Calculated properties

* PrOI (P4/nmm), at 300 K: r2SCAN+rVV10 frequency below which heat is carried in 100 nm grains (50%) 71 cm-1, frequency below which heat is carried in 100 nm grains (90%) 377 cm-1
* RbNa2BO3 (Pmmn), evaluated at temperature T = 300 K: r2SCAN frequency below which heat is carried in 100 nm grains (50%) 70 cm-1, frequency below which heat is carried in 100 nm grains (90%) 214 cm-1
* YMgAlS4 (Imma), evaluated at temperature T = 300 K: r2SCAN frequency below which heat is carried in 100 nm grains (50%) 70 cm-1, frequency below which heat is carried in 100 nm grains (90%) 196 cm-1
* Ca2LuNbO6 (P21/c), at 600 K: r2SCAN frequency below which heat is carried in 100 nm grains (50%) 69 cm-1, frequency below which heat is carried in 100 nm grains (90%) 287 cm-1
* NaGe2N3 (Cmc21), evaluated at temperature T = 300 K: r2SCAN frequency below which heat is carried in 100 nm grains (50%) 118 cm-1, frequency below which heat is carried in 100 nm grains (90%) 261 cm-1
* MgPdPt2O6 (Cmmm), evaluated at temperature T = 600 K: r2SCAN frequency below which heat is carried in 100 nm grains (50%) 105 cm-1, frequency below which heat is carried in 100 nm grains (90%) 343 cm-1
* SrSiN2 (P21/c), at 300 K: r2SCAN frequency below which heat is carried in 100 nm grains (50%) 124 cm-1, frequency below which heat is carried in 100 nm grains (90%) 530 cm-1
* Ba4CaTe5 (R-3m), evaluated at temperature T = 300 K: r2SCAN+rVV10 frequency below which heat is carried in 100 nm grains (50%) 53 cm-1, frequency below which heat is carried in 100 nm grains (90%) 89 cm-1